DFT results

cubic ZrO2 (Fm-3m) (at 6 GPa) was studied in r2SCAN, where its lowest zone-center optical phonon frequency (negative if imaginary) equals 267.8 cm⁻¹, its one-third of the trace of the high-frequency dielectric tensor equals 5.300, its long-wavelength refractive index n$_∞$ averaged over polarisation directions equals 2.302 and its birefringence Δn (n$_e$ − n$_o$) equals 0.000. When ZrO2 (baddeleyite, P21/c) at ambient pressure is measured, the size of the birefringence is 0.07 (greatest minus least index). When ZrO2 (cubic, Fm-3m) at ambient pressure is measured, the electronic permittivity is 4.8 and the refractive index is 2.18 (single crystal, at 589 nm, synthetic gem cubic zirconia).

Sb$_2$TeSe (P3m1) was studied in PBE+D3(BJ), where its lowest zone-center optical phonon frequency (negative if imaginary) equals 22.75 cm⁻¹.

Within SevenNet-0 (machine-learned potential), triclinic Ir2CuMnLaAs12 (P-1) is found to have a lowest zone-center optical phonon frequency (negative if imaginary) of 38.22 cm⁻¹.

Within PET-OMat-S (machine-learned potential), lonsdaleite-type Sn (-3% biaxial (11-20) strain at constant perpendicular cell length) is found to have a lowest zone-center optical phonon frequency (negative if imaginary) of 23.07 cm⁻¹.

Within PET-OMAD-S (machine-learned potential), WMoS$_6$ (Cmmm) is found to have a lowest zone-center optical phonon frequency (negative if imaginary) of -132.3 cm⁻¹.

D022 TaAl$_3$ was studied in PBEsol, where its lowest zone-center optical phonon frequency (negative if imaginary) equals 162.8 cm⁻¹.

Within PBE+D3(BJ), Mg$_2$ZnCl$_6$ (C2/m) ((001) plane strained biaxially by -2%) is found to have a lowest zone-center optical phonon frequency (negative if imaginary) of 88.90 cm⁻¹, a one-third of the trace of the high-frequency dielectric tensor of 3.133 and a long-wavelength refractive index n$_∞$ averaged over polarisation directions of 1.770.

Within SevenNet-0 (machine-learned potential), Mg$_3$ZrHf$_2$O$_9$ (P4/mmm) is found to have a lowest zone-center optical phonon frequency (negative if imaginary) of -239.1 cm⁻¹.

Within PBE, Na$_3$ScCl$_6$ (P2$_1$/c) (-2.4% biaxial (001) strain at constant perpendicular cell length) is found to have a lowest zone-center optical phonon frequency (negative if imaginary) of 39.86 cm⁻¹ and a one-third of the trace of the high-frequency dielectric tensor of 2.939.

Within PBEsol, WMo$_2$ (P-3m1) ((0001) plane strained biaxially by +1%) is found to have a lowest zone-center optical phonon frequency (negative if imaginary) of 172.0 cm⁻¹.

Within PBE, cubic Ni2ReSn (Fm-3m) is found to have a lowest zone-center optical phonon frequency (negative if imaginary) of 117.7 cm⁻¹.

Within PET-MAD-S 1.6 (machine-learned potential), hexagonal Ag$_2$O ((0001) plane strained biaxially by +1.5%) is found to have a lowest zone-center optical phonon frequency (negative if imaginary) of 120.7 cm⁻¹.

Cd5MgS3Se3 (P3m1) was studied in r2SCAN, where its lowest zone-center optical phonon frequency (negative if imaginary) equals 23.25 cm⁻¹.

Within PET-MAD-S 1.6 (machine-learned potential), Al$_4$PAs$_3$ (R3m) is found to have a lowest zone-center optical phonon frequency (negative if imaginary) of 61.60 cm⁻¹.

Within PBE, BC$_2$N (P222$_1$) (at 2 gigapascals) is found to have a lowest zone-center optical phonon frequency (negative if imaginary) of 689.1 cm⁻¹ and a one-third of the trace of the high-frequency dielectric tensor of 5.644.

Within SevenNet-l3i5 (machine-learned potential), Cr$_6$RuRhN$_2$ (P4/mmm) is found to have a lowest zone-center optical phonon frequency (negative if imaginary) of -214.6 cm⁻¹.